Computed values

Task: estimate the TPSS result for Nb2Ti2BiSb (I4mm) (remark: doubtful: it includes the strain energy of another functional's geometry).
Answer: formation energy -0.11 eV atom⁻¹